Computed values

We ran DFT-r2SCAN on γ-BaAlF5 (space group No. 4) and found that its electrons per atom (filled shells, Ba 5p) is 5.9, its band centre from the valence band top (filled shells, Ba 5p) is -8.47 eV, its electrons per atom (filled shells, Al 3p) is 0.5, its band centre from the valence band top (filled shells, Al 3p) is -3.15 eV, its electrons per atom (filled shells, F 2p) is 5.7 and its band centre from the valence band top (filled shells, F 2p) is -1.59 eV.